BaRh₂Sn₃ (Cmcm) by r2SCAN → closest Rh–Sn contact distance 2.65 angstrom, closest Ba–Sn contact distance 3.49 angstrom
langasite-type La₃Ga₅HfO₁₄ by HSE06 → calculated energy band gap 5.58 eV